Computed values

formula	symmetry	system	theory	remark	energy of formation [eV]
NbPO5	P4/nmm	O_i×, 28-atom supercell, elemental reference states	DFT-PBEsol	-	1.56
K2NiF4	I4/mmm	V_F× (2-fold site), 28-atom supercell, elemental reference states	DFT-PBE	-	4.68
ordered In0.5Al0.5P0.75As0.25	Cm	V_In× (site 2 of 2), (001) biaxial strain ε = +0.5% (indexed on the ordered crystal's axes), 48 atoms per cell, elemental reference states	AM05	doubtful: it includes the strain energy of another functional's geometry	4.17
ordered Sn2.5Ge0.5C2	Cm	V_C× (site 4 of 4), 30-atom supercell, elemental reference states	PET-MAD-S 1.6 (machine-learned potential)	doubtful: it includes the strain energy of another functional's geometry	0.06
RhIrO4	Cmmm	O_i×, 24-atom supercell, elemental reference states	MACE-MPA-0 (machine-learned potential)	-	2.44
BiSb3Te6	Cm	Bi_Te× (site 2 of 6), 30-atom supercell, elemental reference states	PBE+D3(BJ)	-	0.59
cubic Laves phase ZrZn2	-	V_Zr×, 24-atom host supercell, Zr-rich regime	DFT (LDA)	doubtful: it includes the strain energy of another functional's geometry	2.03
GaAl5N3As3	P3m1	Al_As× (next to 1 Al and 3 Ga), 48-atom supercell, elemental reference states	PBE+D4	doubtful: it includes the strain energy of another functional's geometry	1.36
RuPt4	I4/mmm	Pt_Ru×, 25-atom host supercell, Pt-rich regime	DFT-PBE	-	0.15
SnBiSbTe4	R3m	neutral Te vacancy (next to 3 Bi and 3 Sn), 28-atom cell, from the pure elements	vdW-DF-C09	doubtful: it includes the strain energy of another functional's geometry	2.13
ordered In0.75Ga0.25As0.5Sb0.5	Pm	Cu_i×, 32-atom supercell, elemental reference states	MACE-MPA-0 (machine-learned potential)	-	0.29
α-Ga4GeO8	-	Ge_Ga× (4-fold site), 26-atom supercell, elemental reference states	PBE+D3(BJ)	doubtful: it includes the strain energy of another functional's geometry	1.75
Zr2N	P4_2/mnm	V_Zr×, 24-atom host supercell, N-rich regime	MACE-MPA-0 (machine-learned potential)	-	1.50
BiSb3Se3Te3	P1	Sb_Te× (next to 3 Sb), 30-atom supercell, elemental reference states	MACE-MPA-0+D3(BJ) (machine-learned potential)	-	0.48
B1 ZnO	-	O_i×, 32-atom host supercell, Zn-rich regime	WC	doubtful: it includes the strain energy of another functional's geometry	4.26
LuScSi2O7	C2	V_O× (site 2 of 4), 33-atom supercell, elemental reference states	DFT-r2SCAN	-	6.46
YInN2	R-3m	neutral N vacancy, 28-atom cell, from the pure elements	DFT-PBE	doubtful: it includes the strain energy of another functional's geometry	3.17
hexagonal CsMgCl3	-	V_Cl×, 30-atom supercell, elemental reference states	SevenNet-l3i5 (machine-learned potential)	-	2.49
θ-Al2O3	C2/m	V_Al× (6-fold site), 30-atom host supercell, Al-rich regime	r2SCAN+D3(BJ)-ATM	doubtful: it includes the strain energy of another functional's geometry	13.40
ordered Ge0.5Si0.5O2	P2_12_12	V_Ge×, 24-atom supercell, elemental reference states	MACE-MPA-0 (machine-learned potential)	-	9.72
GeSb2Se2Te2	R3m	V_Te× (3-fold site), 28-atom supercell, elemental reference states	PET-OMat-S (machine-learned potential)	doubtful: it includes the strain energy of another functional's geometry	1.19
EuGe2-type CaSi2	-	V_Si×, 27-atom host supercell, Ca-rich regime	PET-OMAD-S (machine-learned potential)	-	-0.05
CdZnO2	R3m	neutral Zn interstitial, 28-atom cell, from the pure elements	DFT-PBEsol	-	1.02
ordered Zr0.5Ti0.5H	P-4m2	V_Zr×, 32-atom supercell, elemental reference states	DFT (LDA)	doubtful: it includes the strain energy of another functional's geometry	3.29